TASK on r²SCAN geometries predicts that Mn-doped ZnO (P63mc, 6.25% of Zn sites substituted, 2.6×10²¹ cm⁻³) (periodic array of neutral dopants, at the undoped r2SCAN lattice, no spin-orbit coupling) (remark: not checked against measurements) has a conduction band velocity renormalization v/v_undoped at the nominal Fermi level for one electron per dopant (corrected for Brillouin-zone folding) of 1, an unfolded conduction band (CB) weight at the Fermi level for an electron density equal to the dopant density of 98 %, a Mn character of the conduction band at the Fermi level corresponding to one electron per dopant of 1.8 % and a host CB weight on the substitution site before doping (at EF for one electron per dopant) of 2.7 %.
LAK on r²SCAN geometries gives Sb-doped α-Ga2O3 (R-3c) with 6.25% of the Ga sites substituted (2.6×10²¹ cm⁻³) (periodic array of neutral dopants, at the undoped r2SCAN lattice, no spin-orbit coupling) (remark: not checked against measurements) a conduction band velocity renormalization v/v_undoped at the nominal Fermi level for one electron per dopant (corrected for Brillouin-zone folding) of 0.91, an unfolded conduction band (CB) weight at the Fermi level for an electron density equal to the dopant density of 70 %, a Sb character of the conduction band at the Fermi level corresponding to one electron per dopant of 11 % and a host CB weight on the substitution site before doping (at EF for one electron per dopant) of 3.3 %.
TASK on r²SCAN geometries predicts that GaAs (F-43m) with Mn replacing 3.12% of the Ga atoms (6.9×10²⁰ cm⁻³) (periodic array of neutral dopants, at the undoped r2SCAN lattice, site symmetry -43m, no spin-orbit coupling) (remark: not checked against measurements) has a band velocity renormalization v/v_undoped at the Fermi surface (corrected for Brillouin-zone folding) of 0.94, a band-unfolding weight on the Fermi surface of 84 %, a Mn character of the band at the Fermi surface of 7.4 % and a projected weight of the undoped band on the atom to be replaced, at the Fermi surface of 0.8 %.
HSE06 on r²SCAN geometries predicts that GaN (P63mc) with Al on 6.25% of the Ga sites (2.7×10²¹ cm⁻³) (periodic array of neutral dopants, at the undoped r2SCAN lattice, no spin-orbit coupling) (remark: not checked against measurements) has a conduction band velocity renormalization v/v_undoped at the nominal Fermi level for one electron per dopant (corrected for Brillouin-zone folding) of 1, an unfolded conduction band (CB) weight at the Fermi level for an electron density equal to the dopant density of 99 %, an Al character of the conduction band at the Fermi level corresponding to one electron per dopant of 0.8 % and a host CB weight on the substitution site before doping (at EF for one electron per dopant) of 2.1 %.
LAK on r²SCAN geometries predicts that Te-doped BAs (F-43m, 3.12% of As sites substituted, 1.1×10²¹ cm⁻³) (periodic array of neutral dopants, at the undoped r2SCAN lattice, no spin-orbit coupling) (remark: not checked against measurements) has a band velocity renormalization v/v_undoped at the Fermi surface (corrected for Brillouin-zone folding) of 0.98, a band-unfolding weight on the Fermi surface of 95 %, a Te character of the band at the Fermi surface of 8.2 % and a projected weight of the undoped band on the atom to be replaced, at the Fermi surface of 1.8 %.
HSE06 on r²SCAN geometries predicts that R3m-phase InGaZnO4 doped on the Zn site at B/(B + Zn) = 11.1 at.% (1.4×10²¹ B atoms/cm³) (non-SOC calculation, crystal with distinct Ga and Zn layers, ordered array of charge-neutral dopants, local symmetry Cs, undoped lattice constants from r2SCAN) (remark: not checked against measurements; another form is close in energy, and other methods may prefer it) has a band velocity renormalization v/v_undoped at the Fermi surface (corrected for Brillouin-zone folding) of 1.01, a band-unfolding weight on the Fermi surface of 94 %, a B character of the band at the Fermi surface of 0.4 % and a projected weight of the undoped band on the atom to be replaced, at the Fermi surface of 0.9 %.
LAK on r²SCAN geometries gives ZnSe (F-43m) with Cl on 6.25% of the Se sites (1.4×10²¹ cm⁻³) (periodic array of neutral dopants, at the undoped r2SCAN lattice, no spin-orbit coupling) (remark: not checked against measurements) a band velocity renormalization v/v_undoped at the Fermi surface (corrected for Brillouin-zone folding) of 0.97, a band-unfolding weight on the Fermi surface of 81 %, a Cl character of the band at the Fermi surface of 5.0 % and a projected weight of the undoped band on the atom to be replaced, at the Fermi surface of 2.7 %.
r2SCAN predicts that cubic SrTiO3 (Pm-3m) with a 3.7% Zr fraction on the Ti sublattice (6.2×10²⁰ cm⁻³) (periodic array of neutral dopants, at the undoped r2SCAN lattice, no spin-orbit coupling) (remark: not checked against measurements; forms that distort the whole host were lower) has a conduction band velocity renormalization v/v_undoped at the nominal Fermi level for one electron per dopant (corrected for Brillouin-zone folding) of 1.01, an unfolded conduction band (CB) weight at the Fermi level for an electron density equal to the dopant density of 83 %, a Zr character of the conduction band at the Fermi level corresponding to one electron per dopant of 0.3 % and a host CB weight on the substitution site before doping (at EF for one electron per dopant) of 3.6 %.
HSE06 on r²SCAN geometries predicts that AlP (F-43m) with S replacing 1.56% of the P atoms (3.8×10²⁰ cm⁻³) (periodic array of neutral dopants, at the undoped r2SCAN lattice, no spin-orbit coupling) (remark: not checked against measurements) has a band velocity renormalization v/v_undoped at the Fermi surface (corrected for Brillouin-zone folding) of 1.01, a band-unfolding weight on the Fermi surface of 95 %, a S character of the band at the Fermi surface of 1.8 % and a projected weight of the undoped band on the atom to be replaced, at the Fermi surface of 0.7 %.
LAK on r²SCAN geometries gives P-4m2 InAlP2 with 3.4×10²⁰ Si atoms/cm³ occupying 3.12% of the Al positions (ordered alloy, periodic array of neutral dopants, at the undoped r2SCAN lattice, no spin-orbit coupling) (remark: not checked against measurements) a band velocity relative to the undoped band's (corrected for the array's band folding, conduction band, at the level that 0.5 electrons per dopant would reach) of 0.94, a spectral weight kept by the unfolded band (conduction band, at the level that 0.5 electrons per dopant would reach) of 88 %, a share of the band on Si (conduction band, at the level that 0.5 electrons per dopant would reach) of 5.4 % and a share of the band on the replaced atom before doping (conduction band, at the level that 0.5 electrons per dopant would reach) of 0.6 %.
LAK on r²SCAN geometries gives P-4m2 GaAlAs2 with 6.8×10²⁰ Si atoms/cm³ occupying 6.25% of the Ga positions (ordered alloy, periodic array of neutral dopants, at the undoped r2SCAN lattice, no spin-orbit coupling) (remark: not checked against measurements) a band velocity renormalization v/v_undoped at the Fermi surface (corrected for Brillouin-zone folding) of 1, a band-unfolding weight on the Fermi surface of 89 %, a Si character of the band at the Fermi surface of 7.6 % and a projected weight of the undoped band on the atom to be replaced, at the Fermi surface of 3.0 %.